Calculated properties

## Pb2HfTiO6 (Pmm2), -0.5% biaxial strain in the (001) plane
DFT-HSE06 results
theoretical min. direct gap: 3.659 eV

## rhombohedral TaLi2SbO6 (No. 146), at 6 gigapascals
DFT-PBE results
theoretical min. direct gap: 3.530 eV

## LaSc2S4I (P4/mmm)
DFT-PBEsol results
theoretical min. direct gap: 0.688 eV

## GaInS2, 2D form
PBE0@PBE results
theoretical min. direct gap: 3.789 eV

## rhombohedral Ga2Al3P3Sb2 (No. 160)
HSEsol results
theoretical min. direct gap: 0.453 eV

## monoclinic InSc3N4 (No. 12), (001) biaxial strain, ε = -0.5%
DFT (LDA) results
theoretical min. direct gap: 0.884 eV

## TaNbO5 (C2/m), at 1.5 GPa
HSE06@PBE results
theoretical min. direct gap: 3.740 eV

## In3GaSe3S (P3m1), +1% biaxial strain in the (0001) plane
DFT (LDA) results
theoretical min. direct gap: 0.229 eV

## Cd2SeSO8 (Pm), +1% biaxial strain in the (001) plane
HSE06@PBE results
theoretical min. direct gap: 4.235 eV

## rhombohedral germanium monotelluride
PBE0 results
theoretical min. direct gap: 1.634 eV

## orthorhombic GeSiO4 (No. 31)
PBEsol0 results
theoretical min. direct gap: 5.969 eV

## cubic rubidium bromide (RbBr) (No. 221)
GW (G0W0 from PBE) results
theoretical min. direct gap: 7.051 eV
experimental value: RbBr (rocksalt, Fm-3m): band gap = 7.4 eV